Formula & Method & Remark & ΔH^‡ at 298 K for one step, referenced to isolated reactants [kJ/mol] \\
\hline
gas-phase reaction ZrMe4 + NH3 → ZrMe3(NH2) + CH4 & r2SCAN-D4//PBE0-D3(BJ) & not checked against measurements; the barrier from the reactants' complex may be much higher & 19.6 \\